Simulation summary

We ran DFT-PBEsol on HfS in P63/mmc and found that its elastic Debye temperature θ<sub>D</sub> is 405.5 K.

We ran DFT (r2SCAN) on Au<sub>2</sub>HgS<sub>3</sub>SeSi in Cm and found that its energy at which optical absorption first reaches 10 per micrometre is 2.335 eV, its reflectance at 589 nm is 29.85 %, its n(589 nm) is 3.397, its n(193 nm) is 1.949 and its 193 nm extinction coefficient is 1.651.

When Ga<sub>2</sub>HgNiSr in P4/mmm is calculated with vdW-DF, the N(E) within ~0.2 eV of E<sub>F</sub> is 0.570 states/eV per atom.

We ran DFT-PBEsol on BiCo<sub>2</sub>MgO<sub>6</sub> in R3 (ε<sub>biax</sub> = -1% in the (0001) plane) and found that its mean atomic volume is 9.9 Å³ per atom.

When unstrained AlKO4Si (amorphous) is measured, the refractive index is 1.508 (at 589 nm). When AlKO<sub>4</sub>Si in I-4 (ε<sub>biax</sub> = -1.5% in the (001) plane) is calculated with mBEEF, the energy at which optical absorption first reaches 10 per micrometre is 7.418 eV, the reflectance at 589 nm is 4.077 %, the n(589 nm) is 1.506, the 589 nm extinction coefficient is 0.000, the n(193 nm) is 1.677 and the 193 nm extinction coefficient is 0.004.

When Bi<sub>2</sub>O<sub>6</sub>U in P-3m1 (ε<sub>biax</sub> = +1% in the (0001) plane) is calculated with PET-MAD-S 1.6+D3(BJ) (machine-learned potential), the mean atomic volume is 13.9 Å³ per atom.

When AlAsIn<sub>3</sub>P<sub>3</sub> in Pm is calculated with PET-OMAD-S (machine-learned potential), the enthalpy of formation is -0.27 eV per atom.

We ran DFT-PBEsol on Be4MgTe5 in I-4m2 (on the lattice of Be4CdTe5) and found that its harmonic mean of the directional hole effective masses is 0.363 m_0 and its median photon energy hν for optical transitions is 5.040 eV.

When Cu<sub>2</sub>SbSn in Cmmm is calculated with DFT-PBEsol, the enthalpy of formation is 0.23 eV per atom.

When CaCoGeNiSi in P4mm is calculated with MACE-MPA-0 (machine-learned potential) (remark: without LO-TO splitting), the highest Γ-point phonon frequency is 321 cm⁻¹.

We ran WC on Ga<sub>3</sub>HfPd<sub>4</sub> in R-3m and found that its enthalpy of formation is -0.66 eV per atom.

When ordered Si<sub>2.5</sub>Ge<sub>1.5</sub>C in Cm (at 3 GPa) is calculated with DFT (LDA), the N(E) within ~0.2 eV of E<sub>F</sub> is 0.069 states/eV per atom.